Calculated properties

LAK on r2SCAN geometries run on In-Zn-O in the amorphous phase (In:Zn at. ratio 1:2), O atom (bonded to 1 In and 2 Zn; 3.77 Å from the defect) at interstitial H (charge +1; as a hydroxyl; nearest metals Zn at 2.4 Å, Zn at 2.5 Å, In at 2.7 Å, In at 2.7 Å and Zn at 3.0 Å) (remark: such values missed their lab check; a learned potential made the glass) finished: quadrupole coupling C_Q of ¹⁷O = 4.85 MHz
rev-vdW-DF2 run on Al(C2H5)3 adsorbed on Al-terminated γ-TiAl(110) precovered with 3.7 N(CH3)2 per nm², lateral cell area: 1.37 nm² (remark: this method missed its lab check on clean surfaces; it may split as it lands; an adsorbed state may be short-lived; it binds differently on the clean surface) finished: change in adsorption energy from the clean surface (positive if weaker) = 0.52 eV
r2SCAN+rVV10 run on amorphous GeS2, reaction S-S + HCl → S-Cl + H-S of one molecule with one S-S bond, at one 2.05 Å bond picked for a low transition state, with the attacked S bonded to 1 S and 1 Ge, and the leaving S to 1 S and 1 Ge at an angle of 100° to the bond (remark: this method missed its lab check on reaction energies; a learned potential made the glass; the attacked bond doesn't fully break) finished: reaction energy (from the free gas and the empty glass, negative if favourable) = 0.96 eV
RPBE//r2SCAN+rVV10 run on chlorinated monoclinic HfO2(-111), with 9.2 Cl per nm², reaction Hf* + 4 Cl* + 2 CF3COOH(g) → Hf vacancy + HfCl2(CF3COO)2(g) + 2 HCl(g) at a top Hf atom (originally bonded to 4 O and 3 Cl), 1.31 nm² cell (remark: r2SCAN+rVV10 missed its lab check on which materials etch; includes the strain of a crowded layer; may include a rearrangement of the surface) finished: overall reaction energy per atom removed = -1.92 eV
HSE06 ΔSCF on r2SCAN geometries run on hexagonal GaN, boron–sulfur complex (B_Ga–S_N), charge +1, atom: N with 1 B at 1.59 Å and 3 Ga at 1.99 to 2.03 Å, 1.6 Å from the defect (remark: such values missed their lab check) finished: core-level N 1s binding-energy shift (relative to the perfect crystal) = 0.73 eV
optB88-vdW//rev-vdW-DF2 run on HCl(ads) → Cl(ads) + H(ads) on Rh(211) with 5.6 Cl atoms per nm² preadsorbed, lateral cell area: 1.07 nm² (remark: the same calculation in rev-vdW-DF2 missed its lab check on clean surfaces' barriers; any barrier to entering the layer is left out) finished: energy of the transition state relative to the gas-phase reactant = -0.41 eV
PBEsol on r2SCAN+rVV10 geometries run on indium- and antimony-doped TiO2 anatase (1 In and 1 Sb in place of titanium in 16 formula units), energetically preferred among sampled configurations, mechanically free, P1 structure, axes a ≤ b of the anatase parent cell (remark: this method missed its lab check) finished: optical permittivity along a = 6.40, optical permittivity along b = 6.29, optical permittivity along c = 5.91
PBEsol ΔSCF on r2SCAN+rVV10 geometries run on clean (11-20) surface of the 4H polytype of SiC, C atom (in C2H6Ga; bonded to 3 H and Ga; one of 2 alike) of reacted GaMe3 (split into C2H6Ga (on C) and CH3 (on Si)), θ = 0.93 nm⁻² (remark: not checked against measurements; other products may be lower) finished: core-level C 1s binding-energy shift (relative to C bonded to 3 H and Ga in gaseous GaMe3) = -0.61 eV
DD-PBE0 on HSE06 geometries run on C (space group Fd-3m), Mg on C's site next to S on C's site, charge +1, spin 1/2, about C3v symmetry, nucleus: C with 4 C at 1.50 to 1.60 Å and 1 Mg at 1.95 Å, 1.59 Å from the atom with the most spin, mean of 3 alike finished: isotropic ¹³C hyperfine coupling a = -2.28 MHz, axial ¹³C hyperfine coupling b (A∥ = a + 2b) = 2.93 MHz, net spin on the atom (in its Voronoi cell) = 0.019 electrons
r²SCAN run on Nb on W's site in amorphous Ta40W35Si25, mean over sites (remark: not checked against measurements; a learned potential made the glass; only 2 sites gave a value; sites were chosen for an easy hop of the host's atom) finished: binding energy to a neighbouring W vacancy (positive if they attract) = 0.01 eV, barrier to hop into a neighbouring W vacancy = 1.19 eV, activation energy of the vacancy hop relative to W's own (barrier difference less binding) = -0.37 eV
r2SCAN+rVV10 run on non-crystalline ZrSiO4, one N2 molecule, at one cell's bottleneck, in a ring of 2 Zr, 3 Si and 5 O atoms, centred 1.85 Å from the nearest atom of the undisturbed glass, closest contact N to O 2.26 Å, at the transition state (remark: a learned potential made the glass) finished: harmonic wavenumber of the guest with the glass held still (highest mode) = 2350 cm-1, harmonic wavenumber of the guest with the glass held still (2nd highest mode) = 410 cm-1, harmonic wavenumber of the guest with the glass held still (3rd highest mode) = 370 cm-1, harmonic wavenumber of the guest with the glass held still (4th highest mode) = 280 cm-1, harmonic wavenumber of the guest with the glass held still (5th highest mode) = 220 cm-1
PBEsol on HSE06 geometries run on rock salt MgO, scandium–titanium complex (Sc_Mg–Ti_Mg), charge +1, spin 1, about C2v symmetry, nucleus: O with 5 Mg at 2.08 to 2.12 Å and 1 Ti at 2.16 Å, 2.16 Å from the atom with the most spin, mean of 2 alike finished: isotropic ¹⁷O hyperfine coupling a = 1.42 MHz, axial ¹⁷O hyperfine coupling b (A∥ = a + 2b) = -1.23 MHz, net spin on the atom (in its Voronoi cell) = 0.038 electrons
rev-vdW-DF2 run on CsCl-type RuSi(110), Ru/Si termination, with F in a subsurface interstitial site, F in its lowest-energy position at depths up to 2.15 Å, 1.4 atoms nm⁻² (remark: a host atom moved far off its site; metastable, as a structure with a displaced host atom lies lower) finished: height of F above the clean surface's top atoms = -2.15 Å, distance from F to the nearest Si = 1.64 Å, Bader charge of F = -0.90 e
rev-vdW-DF2//r2SCAN+rVV10 run on hydroxylated α-Al2O3(0001) surface bearing 15.3 bridging OH per nm², reaction O-GaMe2* + H2O → O-GaMe(OH)* + CH4 (co-reactant's ligand exchange; following O-H* + GaMe3 → O-GaMe2* + CH4; the grafted Ga is bonded to one O and one OH of the surface), lateral cell size 1.37 nm² (remark: r2SCAN+rVV10 missed its lab check on barriers) finished: activation barrier (from the adsorbed state) = 1.10 eV, transition-state energy (relative to the separated reactants) = 0.42 eV, reverse barrier (from the adsorbed products) = 1.43 eV
RPBE//r2SCAN+rVV10 run on Si(100)-(2×1), with one H on each dimer atom, reaction Si-H* + B(OiPr)3 → Si-B(OiPr)2* + iPrOH (ligand exchange on a hydrogen-ended surface), 1.18 nm² cell (remark: not checked against measurements) finished: activation barrier (from the adsorbed state) = 2.25 eV, transition-state energy (relative to the separated reactants) = 2.68 eV, reverse barrier (from the adsorbed products) = 0.69 eV, overall barrier (largest rise from any state to a later one, desorption included) = 2.68 eV
LAK on r2SCAN geometries run on amorphous In-Ga-Zn oxide (In:Ga:Zn = 1:1:4), Zn atom (bonded to 5 O; to 4 O without the defect; 3.48 Å from the defect) at interstitial H (charge -1; as a hydroxyl; nearest metals Zn at 2.3 Å, Zn at 2.7 Å, Zn at 2.7 Å, Ga at 2.8 Å and In at 2.8 Å) (remark: such values missed their lab check; a learned potential made the glass; metals trap two of the electrons, and in HSE06 such forms are almost never as stable as charge +1; includes a lasting rearrangement of the glass) finished: quadrupole coupling C_Q of ⁶⁷Zn = -12.2 MHz
optB88-vdW on rev-vdW-DF2 geometries run on bare tetragonal SrTiO3(001), TiO2-ended, ordered monolayer of the amine C12H27N (R-NH2 → RNH2*, R = dodecyl), molecules packed at 3.3 per nm², 1 to a cell (remark: not checked against measurements) finished: reaction energy per molecule (from the uncoated surface and the gas, negative if favourable) = -2.55 eV
r²SCAN run on InP (space group F-43m), Mn_In substitutional defect in the In core of a pure-edge Lomer dislocation, Burgers vector 1/2⟨110⟩, line along ⟨110⟩, glide plane (001), core structure: 5/7 ring, one defect per 16.7 Å of line (remark: not checked against measurements; includes the potential of a charged line, which depends on the cell; the crystal between the cell's cores is strongly sheared) finished: transition level above the bulk valence band (+1/-1, at the core) = 0.56 eV
transition-state theory on rev-vdW-DF2//r2SCAN+rVV10 run on hydroxylated bixbyite Y2O3(111) surface with a bridging OH density of 3.1 nm⁻², reaction O-H* + AlMe3 → O-AlMe2* + CH4 (first ligand exchange), lateral cell area of 1.94 nm² (remark: r2SCAN+rVV10 missed its lab check on barriers; a lower path may exist) finished: log10 of the rate constant of crossing the barrier in s⁻¹ (from the adsorbed state, 100 °C) = -2.8, log10 of the rate constant of crossing the barrier in s⁻¹ (from the adsorbed state, 200 °C) = 0.5, log10 of the rate constant of crossing the barrier in s⁻¹ (from the adsorbed state, 300 °C) = 2.6, log10 of the rate constant of crossing the barrier in s⁻¹ (from the adsorbed state, 400 °C) = 4.1
r2SCAN+rVV10 run on β-Si3N4(0001) with respective NH2 and NH surface densities of 6.0 and 6.0 nm⁻², reaction N-AlEt2* + NH3 + NH3 → N-AlEt(NH2)* + C2H6 + NH3 (co-reactant's ligand exchange; following N-H* + AlEt3 → N-AlEt2* + C2H6; the grafted Al is bonded to one N and two NH2 of the surface), lateral cell size 1.50 nm² finished: highest occupied level of the slab (before the step, relative to vacuum) = -4.68 eV, lowest unoccupied level of the slab (before the step, relative to vacuum) = -0.77 eV, change in the cell's outward dipole (at the transition state, from the surface before the step) = 0.33 e Å
r²SCAN run on substitutional Ti on the Nb site in amorphous Ni60Nb40, mean value over the sites sampled (remark: not checked against measurements; a learned potential made the glass; only 2 sites gave a value; sites were chosen for an easy hop of the host's atom) finished: binding energy to a neighbouring Nb vacancy (positive if they attract) = -0.01 eV, barrier to hop into a neighbouring Nb vacancy = 0.54 eV
HISS run on an O vacancy near the interface of amorphous Al2O3 on bixbyite In2O3(001), 3.0 Å into the amorphous Al2O3 from interface 1, at a site bonded to 3 Al (remark: one site in one model; one charge is only metastable; not converged with the cell's size; a lower structure may be missing; the same calculation in HSE06 missed its lab check) finished: transition level above valence band of bixbyite In2O3 (+2/+1) = 6.23 eV, transition level above valence band of bixbyite In2O3 (+2/0) = 4.84 eV
r²SCAN run on Mo (space group Im-3m), ordered alloy formed by replacing 1 out of every 16 Mo atoms with W, Mo15W cell in Pm-3m, no net charge, uniaxial-stress tension in [100], other stress components zero finished: strain energy (at 1% tensile strain) = 2.1 meV/atom, strain energy (at 2.5% tensile strain) = 12.4 meV/atom, strain energy (at 5% tensile strain) = 46.7 meV/atom, strain energy (at 7.5% tensile strain) = 98.0 meV/atom, strain energy (at 10% tensile strain) = 161.7 meV/atom, strain energy (at 12.5% tensile strain) = 232.5 meV/atom
r²SCAN run on excess fluorine atom in a-Ru72B28, in one cell, at the highest saddle of the easiest endless path, with nearby atoms Ru 2.06, Ru 2.08, Ru 2.08, Ru 2.14, Ru 2.60 Å away (remark: a learned potential made the glass) finished: Bader charge of F = -0.72 e, rough partial volume of F = 11.3 Å³, largest displacement of a host atom (one of B) = 0.61 Å